[transition-state theory on HSE06-D3(BJ)//r2SCAN+rVV10] α-cristobalite SiO2(101) with 4.9 F per nm², etch step (*O)3SiF + CF4(g) → (*O)2SiF2 + *OCF3 (CF4 breaking the Si-O back bond), 1.63 nm² cell (remark: r2SCAN+rVV10 missed its lab check on barriers): log10 reaction rate (s⁻¹ per free site, from gas, 1 Torr, 25 °C) = -58.7, log10 reaction rate (s⁻¹ per free site, from gas, 1 Torr, 250 °C) = -32.5, log10 reaction rate (s⁻¹ per free site, from gas, 1 Torr, 600 °C) = -18.3, log10 k (k in s⁻¹, reaction from the adsorbed state, 25 °C) = -50.6